Cs2MgCdSb2 (P-4m2)
functional: r²SCAN
atomic volume: 37 Å³/atom

CrCo2 (Cmcm)
functional: MACE-MPA-0 (machine-learned potential)
atomic volume: 11 Å³/atom

Mg₂Cd₂S₃Te (P3m1, #156)
functional: HSE06
atomic volume: 26 Å³/atom

Ca₃MgS₄ (Cmmm, #65)
functional: MACE-MPA-0 (machine-learned potential)
atomic volume: 22 Å³/atom

V₅Ru (Cmmm, #65)
functional: PBEsol
atomic volume: 13 Å³/atom

MgHf₂Ni₂ (P4/mbm, #127)
functional: r2SCAN+rVV10
atomic volume: 16 Å³/atom

HfZrGe₂O₈ (P-1, #2)
functional: PBEsol
atomic volume: 11 Å³/atom

Ca₂NiSi₃ (P-62m, #189)
functional: SevenNet-l3i5 (machine-learned potential)
atomic volume: 19 Å³/atom

Y2RuNi (Fm-3m)
functional: r²SCAN
atomic volume: 19 Å³/atom

Mn₃CoP₄ (Pm, #6)
functional: MACE-MPA-0 (machine-learned potential)
atomic volume: 11 Å³/atom

ordered AlP₀.₆₂₅As₀.₃₇₅ (Pm, #6)
functional: r²SCAN
atomic volume: 21 Å³/atom

NiGeP3 (Cc)
functional: r²SCAN
atomic volume: 16 Å³/atom

Pd3Bi (Pmma)
functional: PBEsol
atomic volume: 17 Å³/atom

Ag3Ga2AlS6 (I-4)
functional: PBEsol
atomic volume: 21 Å³/atom

CrRh₆Pd (P4/mmm, #123)
functional: r²SCAN
remark: doubtful
atomic volume: 14 Å³/atom

WSi₂C₃ (Imm2, #44)
functional: r2SCAN+SOC
atomic volume: 11 Å³/atom

K₃F₂Br (Immm, #71)
functional: HSE06
atomic volume: 26 Å³/atom

LaYSc₂Cu₄O₈ (C2/m, #12)
functional: PBEsol
remark: doubtful: it relaxed to a cell whose proportions differ from the given one's by over 8%
atomic volume: 15 Å³/atom

Ba₄SnGeO₈ (Pm, #6)
functional: SevenNet-0 (machine-learned potential)
atomic volume: 19 Å³/atom

BaInSb (Pnma, #62)
functional: PBEsol
atomic volume: 35 Å³/atom

Ba2CaGa2P4 (C2/m)
functional: PBEsol
atomic volume: 24 Å³/atom

AgTeO₃ (C2/m, #12)
functional: rev-vdW-DF2
atomic volume: 15 Å³/atom

Rh2Ag2Cu10TaAl (Fmm2)
functional: PBEsol
atomic volume: 13 Å³/atom

Sn2NiF6 (P-3)
functional: r2SCAN+rVV10
atomic volume: 14 Å³/atom

La4Bi2AsTe (P2/m)
functional: HSE06
atomic volume: 34 Å³/atom

Li2MgCd3Sc2Te8 (C2)
functional: PBEsol
atomic volume: 33 Å³/atom

RuSeTe (P2₁3, #198)
functional: r²SCAN
atomic volume: 20 Å³/atom

CrB-type ScSi
functional: PET-MAD-S 1.6 (machine-learned potential)
atomic volume: 18 Å³/atom

Zn4CuAg3 (R-3m)
functional: r²SCAN
atomic volume: 15 Å³/atom

Zn₂AlIn₃Si₂N₈ (C2, #5)
functional: PBEsol
remark: doubtful: it relaxed to a cell whose proportions differ from the given one's by over 8%
atomic volume: 12 Å³/atom

Zr₁₂ON₃ (P312, #149)
functional: vdW-DF3-opt1
atomic volume: 18 Å³/atom

CoNiIn₁₂ (I4/mmm, #139)
functional: PBEsol
atomic volume: 23 Å³/atom